{"compound": "monoclinic Rb₂MnI₄ (rubidium manganese iodide)", "space_group": "P2₁/m, monoclinic", "method": "r2SCAN+rVV10", "net magnetization [μ_B/atom]": 0.0}
{"compound": "monoclinic B₄CO₄", "space_group": "Cc, monoclinic", "method": "DFT (r2SCAN)", "net magnetization [μ_B/atom]": 0.0}
{"compound": "TlCuO2", "space_group": "Cmcm", "method": "DFT (r2SCAN)", "net magnetization [μ_B/atom]": 0.0}
{"compound": "YMgPt4B4", "space_group": "C2", "method": "DFT (r2SCAN)", "net magnetization [μ_B/atom]": 0.0}
{"compound": "keatite (SiO2)", "space_group": "P43212", "method": "DFT (r2SCAN)", "net magnetization [μ_B/atom]": 0.0}
{"compound": "tetragonal K₄Co₃FeO₈ (potassium cobalt iron oxide)", "space_group": "P4mm, tetragonal", "method": "r2SCAN+U", "net magnetization [μ_B/atom]": 0.1}
{"compound": "Hg5As2", "space_group": "I213", "method": "HSE06+D3", "net magnetization [μ_B/atom]": 0.0}
{"compound": "monoclinic Li₂TiO₃ (lithium titanium oxide)", "space_group": "C2/m, monoclinic", "method": "DFT (r2SCAN)", "net magnetization [μ_B/atom]": 0.0}